Compound; Space group; Theory; Volume [Å3/atom]
La3Ga2; I4/mmm; MS0; 27.5
CdRhNiIn; F-43m; DFT (PBEsol); 15.4